First-principles data

## aqueous cleavage of the Zn-O bond of Zn(OH)(H2O)2-OSn(OH)3 (a cluster model of an oxide of In, Ga, Zn or Sn, such as IGZO or ITO) by water, hydrolysis in pure water, 3 additional explicit water molecules
ωB97M-V/C-PCM//B3LYP-D4 results
remark: this method missed its lab check; the change with temperature is unreliable; the metal has fewer neighbors than in many solids, so may react far more easily than its film; the metal may hold too few waters; ωB97M-V's barriers on metals are below measured ones; forms with a further bridge, which can be much lower, were left out
log10 of the Eyring rate per bond in s⁻¹ (80 °C, in pure water): 9.0
log10 of the Eyring rate per bond in s⁻¹ (160 °C, in pure water): 9.6

## PtAl$_{2}$ [Fm$\bar{3}$m], diffusion of interstitial carbon, exposed to CH$_{4}$ and H$_{2}$ at 1 bar each, extrapolated from infinite dilution, ignoring compound formation
PBEsol + harmonic transition-state theory on rescaled r²SCAN geometries and vibrations results
remark: not checked against measurements; a lower, broken-up form of the interstitial isn't counted
log10 of the permeability in atoms/(m s) (100 °C): -34.3
log10 of the permeability in atoms/(m s) (400 °C): -6.6
log10 of the permeability in atoms/(m s) (800 °C): 6.5

## Zr [P63/mmc], Cu on Zr's site at the I2 stacking fault on (0001)
RPBE on r²SCAN geometries results
remark: not checked against measurements
segregation energy (on the site nearest the fault plane, negative if bound): -0.008 eV
segregation energy (on the lowest site near the fault, negative if bound): -0.110 eV

## Mo$_{2}$N [I4$_{1}$/amd], substrate-free layer, 0.37 nm thick, parallel to the (101) plane, 6-layer slab, Mo-terminated on both sides, surface layer 0.94 Å above the next Mo/N layer before relaxation
r2SCAN results
remark: this method missed its lab check on elements' work functions; magnetic here, unlike the bulk, perhaps spuriously
work function: 3.74 eV

## isolated neutral Fe–Mo atom pair, lowest electronic state found, head-on collision, vs. center-of-mass energy
scalar-relativistic r²SCAN results
remark: not checked against measurements
distance of closest approach (at 1000 eV): 0.596 Å
distance of closest approach (at 3000 eV): 0.4159 Å

## Σ43 (335)[1-10] symmetric tilt grain boundary in diamond-cubic C
HSE06 results
remark: from thin grains and few k-points, so it can be tenths of an eV off
calculated band gap: 5.16 eV
highest occupied level relative to the bulk valence band maximum: -0.28 eV
lowest empty level relative to the bulk conduction band minimum: -0.48 eV

## formation of [Ge(OH)$_{6}$]²⁻ and H⁺ from [Ge(OH)$_{5}$]⁻ and H$_{2}$O in water
DLPNO-CCSD(T)/CBS//B3LYP-D4 plus ωB97M-V/SMD solvation with no outer waters and a literature proton hydration energy results
remark: the same calculation in ωB97M-V/SMD missed its lab check; the method's mean absolute error on like measurements is 4.4 log units
pKa at 25 °C: 24.4

## isolated neutral F–Te atom pair, Te → F (at rest), vs. E$_{lab}$, classical scattering on the repulsive part of V(r), lowest state found
scalar-relativistic r²SCAN results
remark: not checked against measurements
nuclear stopping cross section (at 772 eV): 565 eV Å²
nuclear stopping cross section (at 2315 eV): 1040 eV Å²
nuclear stopping cross section (at 7716 eV): 1680 eV Å²
nuclear stopping cross section (at 23149 eV): 2350 eV Å²

## Hf-substituted perovskite SrTiO$_{3}$ (1 Hf on Ti sites per 4 formula units), monodomain (110) film commensurately strained to SrRuO$_{3}$, P1 phase, a ≤ b in pseudocubic notation, fixed-strain conditions at 0 K
r²SCAN+rVV10 with PBEsol's Born charges and ε∞ results
remark: this method missed its lab check; a very soft mode makes the permittivity uncertain normal to the film; for one orientation of the dopants; the cell is polar, so this may be a frozen ferroelectric's response; omits the quantum motion that keeps real SrTiO3 non-polar
lowest principal static permittivity: 85.6
middle principal static permittivity: 96.3
highest principal static permittivity: 168

## alpha-Ge, fluorine interstitial (F$_{\mathrm{i}}$), at the energy minimum of the migration path
HSE06 results
remark: the same calculation in r2SCAN missed its lab check
relaxation volume (charge -1, Fermi level at the valence band top): 6.2 Å³
relaxation volume (charge -1, Fermi level at the conduction band bottom): -2.0 Å³

## wurtzite GaN, arsenic incorporated on the nitrogen sublattice paired with arsenic incorporated on the nitrogen sublattice (As$_{\mathrm{N}}$–As$_{\mathrm{N}}$), charge 0, atom: Ga with 2 N at 1.91 Å and 2 As at 2.25 to 2.26 Å, 2.3 Å from the defect
r²SCAN ΔSCF results
remark: such values missed their lab check, which had only other elements
core-level Ga 2p binding-energy shift (relative to the perfect crystal): -0.32 eV
initial-state part of the Ga 2p shift (relative to the perfect crystal): 0.17 eV
final-state (screening) part of the Ga 2p shift (relative to the perfect crystal): -0.49 eV

## the gas-phase reaction TiF3Cl → TiF2Cl + F
ωB97M-V//PBE0-D3(BJ) results
bond dissociation enthalpy at 298 K: 528.0 kJ/mol
Gibbs energy of reaction at 298 K and 1 bar: 483 kJ/mol
Gibbs energy of reaction at 500 K and 1 bar: 453 kJ/mol
Gibbs energy of reaction at 700 K and 1 bar: 423 kJ/mol